DFT results

clean Si(001)-2×1, band of the Si-H stretch of SiH bonded to three Si (one mode per cell) at the reacting site after the step Si2H6(g) → Si2H5* + H* (at neighbouring atoms of two dimers in one row (bare Si and bare Ge)), 2.4 nm² cell / rev-vdW-DF2 (remark: the product may have lower forms) / harmonic frequency 2063 cm-1